According to ωB97X-D3(BJ), the gas-phase silylation BBr3 + Si2Cl6 → BBr2SiCl3 + SiBrCl3 has a reacting B-Br bond length in reactant 1 of 1.89 Å, a Mayer bond order (MBO) of the reactive B–Br bond in the first reactant of 1.38, a Hirshfeld charge of B in the first reactant of 0.09 e, a length of the reacting Si–Si bond in the second reactant of 2.31 Å, a MBO(Si–Si) for the reacting bond in the second reactant of 0.90 and a reaction-site Si charge in the second reactant from Hirshfeld population analysis of 0.24 e.